First-principles data

- perovskite-phase SrHfO<sub>3</sub>, (001)-oriented film under -1% biaxial strain, space group P21/m: GGA-PBEsol (remark: not checked against measurements) total-energy difference (strained minus stress-free cell) 13.2 meV per formula unit, mean in-plane stress (positive for tension) -3.3 GPa
- W(CO)<sub>6</sub> bound to hydroxylated monoclinic ZrO<sub>2</sub>(-111), areal density of bridging OH 4.5/nm², intact molecule, surface coverage 0.75 nm^-2: RPBE-D3//r2SCAN+rVV10 (remark: not checked against measurements) adsorption energy (negative if bound) -0.53 eV
- YAG (YAG), Si-for-Y substitution (SiY): DD-RSH-CAM nearest-neighbour Si–O distance, charge state +1 1.70 angstrom, silicon displacement from the lattice site in the +1 charge state 0.93 angstrom, nearest-neighbour Si–O distance, charge state 0 1.68 angstrom, silicon displacement from the lattice site in the 0 charge state 0.92 angstrom, nearest-neighbour Si–O distance, charge state -1 1.80 angstrom, silicon displacement from the lattice site in the -1 charge state 0.75 angstrom
- amorphous multicomponent oxide with In, Ga and Zn cations in a mole ratio of 2:1:1, Ga atom (bonded to 6 O; 3.79 Å from the defect) at interstitial H (charge +1; as a hydroxyl; nearest metals Zn at 2.2 Å, Ga at 2.4 Å, Zn at 2.4 Å, In at 2.6 Å and In at 2.8 Å): r²SCAN (remark: such values missed their lab check; a learned potential made the glass) ⁷¹Ga C_Q 9.0 MHz, EFG asymmetry parameter η 0.20
- amorphous HfF<sub>4</sub>, reaction Hf* + F* + Al(CH3)3(g) → Hf(CH3)* + AlF(CH3)2(g) at a top Hf atom (originally bonded to 6 F), A = 1.39 nm² per surface cell: r2SCAN+rVV10 (remark: not checked against measurements; one site of one small amorphous model) energy change on ligand uptake 0.20 eV
- conversion of surface-bound AlH(N(CH<sub>3</sub>)<sub>3</sub>) to surface-bound Al(N(CH<sub>3</sub>)<sub>3</sub>) plus one H adatom on the aluminum/iridium-terminated (110) face of IrAl: harmonic transition-state theory on RPBE//rev-vdW-DF2 (remark: a bond is so stretched that an adsorbate may be little more than its pieces) log10(k<sub>f</sub>/s⁻¹) at 200 °C 13.0, log10(k<sub>f</sub>/s⁻¹) at 300 °C 13.1, log10(k<sub>f</sub>/s⁻¹) at 400 °C 13.1
- amorphous InGaZnO4 (cooled at 3 K/ps), O atom (bonded to 2 In and 2 Zn at 2.03 to 2.21 Å), defect-free, quenched sample 5: r²SCAN (remark: such values missed their lab check; a learned potential made the glass) C_Q(¹⁷O) 3.20 MHz, EFG asymmetry parameter η 0.40
- LaF<sub>3</sub> (0001), reaction La(CH3COO)* + 2 F* → La vacancy + LaF2(CH3COO)(g) at a top La atom (originally bonded to 9 F), A = 1.33 nm² per surface cell: ωB97M-V//r2SCAN+rVV10 (remark: not checked against measurements) etch product desorption energy 6.36 eV
- α-cristobalite SiO<sub>2</sub>(101) terminated by 4.9 non-geminal single silanol groups per nm², reaction O-HfI3* + H2O + H2O → O-HfI2(OH)* + HI + H2O (co-reactant's ligand exchange; following O-H* + HfI4 → O-HfI3* + HI; the grafted Hf is bonded to one O and one OH of the surface), lateral cell area of 1.63 nm²: r2SCAN+rVV10 (remark: the saddle covers only part of the step; the saddle may be that of another motion) Bader charge of the reacting Hf atom at the transition state 2.46 e, Bader charge of the reacting I atom at the transition state -0.69 e
- gaseous GeBr2⁺, doublet, cation of: dibromogermylene: ωB97X-D3(BJ) distance between the central Ge atom and a coordinating Br atom 2.217 angstrom, bond angle ∠(Br–Ge–Br) 121 °
- P42/nmc tetragonal HfO<sub>2</sub> containing 6.25% aluminum and 6.25% niobium on the metal sites, relaxed lattice parameters and positions (zero stress), one Hf<sub>28</sub>Al<sub>2</sub>Nb<sub>2</sub>O<sub>64</sub> SQS, no configurational averaging: r2SCAN+rVV10 (remark: not checked against measurements; the tetragonal cell is distorted, and is tetragonal only on average; the cell is held, and may deform if free) tr(ε<sub>∞</sub>)/3 4.71
- amorphous Si<sub>3</sub>N<sub>4</sub> with surface concentrations [F] = 4.3 nm⁻² and [NH] = 4.3 nm⁻², etch step (*N)SiF3 + FNO(g) → *N(NO) + SiF4(g) (FNO breaking the last Si-N back bond; once the site has reacted with 2 HF), at the Si atom initially coordinated to three F at 1.57, 1.58 and 1.58 Å and one N at 1.67 Å, breaking the 1.67 Å bond, 1.16 nm² supercell: r2SCAN+rVV10 (remark: its edge-sharing tetrahedra may be unusually reactive; one patch of a glass that a learned potential made; one site of one small amorphous model; the surface is metastable, as it has a lower form) computed post-step slab gap (thin slab, incl. surface states, free of gaseous products) 2.81 eV